Simulation summary

At the SevenNet-l3i5 (machine-learned potential) level, lead sulphite (PbSO3) (space group P21/m, #11) (+3.6% shear strain between [010] and [100]) shows a strain energy of 0.481 meV/atom and a shear stress of 0.358 GPa.